When the etch step *MoI2 + *I → MoI3(g) (the Mo is an adatom, and takes I from the terrace) on Mo(110) with 3.6 I per nm² on its terrace (1.12 nm² cell) is calculated with RPBE//r²SCAN+rVV10 (remark: not checked against measurements; another form of the site takes a further ligand with no barrier; the open-shell product is less sure), the ΔE<sub>r</sub> for forming the separated products is 4.27 eV.
We ran rev-vdW-DF2 on NCCHO* dissociation into HCO* and CN* on Cu(111) (remark: not checked against measurements) and found that its reaction energy with each species adsorbed separately is 0.11 eV.